Calculated properties

Compound & Space group & System & Method & Volume [Å³ per atom] \\
\hline
Ca2Sb2O5 & P21/m & - & r²SCAN & 16 \\
copper aluminum telluride CuAl$_5$Te$_8$ & Pm, No. 6 & non-spin-polarized & r2SCAN+rVV10 & 30 \\
titanium mercury boride Ti$_3$Hg$_4$B$_4$ & P-3m1, No. 164 & - & r2SCAN+rVV10 & 14 \\
titanium gold carbide Ti$_5$Au$_4$C$_4$ & R-3m, No. 166 & - & r²SCAN & 13 \\